Computed values

Task: estimate the DFT (PBE) result for a neutral N interstitial in TiRuIr2O8 (space group Cmm2) (24-atom cell, from the pure elements).
Answer: formation energy 3.93 eV

Task: estimate the DFT (PBEsol) result for neutral C at an interstitial site in TiMo6 (space group P-1) (Ti-rich case, periodic cell with 28 atoms).
Answer: formation energy 0.78 eV

Q: What does DFT (PBE) give for a neutral C vacancy (next to 3 Nb and 3 Ta) in TaNbC2 (space group R-3m) (32-atom cell, from the pure elements)?
A: The formation energy is 0.40 eV.

Task: estimate the PET-MAD-S 1.6 (machine-learned potential) result for neutral antisite Hf on the Ta sublattice in HfTa3C4 (space group R-3m) (32-atom supercell at +3% equibiaxial strain parallel to (111), pure elements as reservoirs).
Answer: formation energy -1.02 eV